Within HSE06, the magnesium-lithium pair (Mg$_{Zn}$–Li$_{Zn}$) in indium gallium zinc oxide (InGaZnO$_4$) [P2/m, monoclinic] (Ga and Zn ordered in rows, charge 0, spin 1/2, about C1 symmetry, nucleus: In with 6 O at 2.14 to 2.26 Å, 3.11 Å from the atom with the most spin) (remark: the isotropic part lacks core polarization) is found to have a smallest-magnitude principal component of the indium-115 hyperfine interaction of -14.7 MHz, an intermediate-magnitude principal value of the ¹¹⁵In hyperfine tensor of -15.0 MHz and an A(¹¹⁵In) principal value (largest in magnitude) of -16.4 MHz.